Within r2SCAN+DMFT at 600 K with a fixed double counting, paramagnetic, Fe3PbGe2 (Cmmm) (double counting: fixed, kelvin: 600) is found to have a charge gap of the paramagnetic DMFT solution of 0.0 eV, a largest dynamically screened local magnetic moment along a single axis in the paramagnetic phase (DMFT) of 1.33 μ_B and a largest DMFT instantaneous on-site magnetic moment (z component) of 2.10 μ_B.

Within r²SCAN, Ti5Pd4P4 (I4/m) is found to have a formation enthalpy of -1.02 eV per atom.